formula; symmetry; system; functional; remark; result; experiment
Hg5S2SeTe2; I-4m2; -; PBEsol; doubtful: two programs disagree under PBEsol; VRH Poisson's ratio 0.374; -
In4AsPSb2; Cm; -; r2SCAN+SOC; -; volume 30.9 Å^3/atom; -
Zn2SeTe; P-4m2; +1.5% uniaxial strain along [001], other dimensions held; HSE03; -; calculated direct band gap 1.700 eV; unstrained ZnSe0.5Te0.5 (alloy, F-43m): band gap 2.12 eV
TaMo2C3; P-6m2; -; HSE06; -; density of states N(E) averaged over approximately EF ± 0.4 eV 0.294 states/eV per atom; -
V-Re compound VRe; Pm-3m; -; PET-OMAD-S (machine-learned potential); -; ΔEf -0.36 eV atom⁻¹; -
HfZrSn; I4mm; -; PBEsol; -; "C13 81.33 GPa; C33 179.5 GPa; C44 86.10 GPa; directionally averaged bare plasma frequency 2.624 eV; intraband plasma frequency ωp (E ∥ ab) 2.243 eV; bare c-axis plasma frequency ωp,c 3.256 eV"; -
Sc-Pt-Ga compound Sc3PtGa5; P-62m; -; PET-OMat-S (machine-learned potential); -; K0 95 GPa; -
Rb2NaLiS2; P-4m2; -; PBEsol; -; volume 25.3 Å^3/atom; -